Co3W3C (space group #227)
functional: r2SCAN meta-GGA
μ_0M_s: 0.69 T
P(EF): -15 %

Zr2AmLaO7 (space group #74)
functional: HSE06 hybrid DFT
calculated Eg (direct): 3.28 eV

NaN3 (space group R-3m)
functional: r2SCAN shifted to the HSE06 gap
no(589 nm): 1.39
c-axis refractive index at 589 nm: 2.30
observed: refractive index 1.38 (in the basal plane), refractive index 1.52 (along c)

CoGdC (space group #131)
functional: r2SCAN meta-GGA
volume-normalized absorption cross section of a small nanosphere in water (400–700 nm): 17 μm²/μm³
volume-normalized absorption cross section of a small nanosphere in water (700–1350 nm): 4.9 μm²/μm³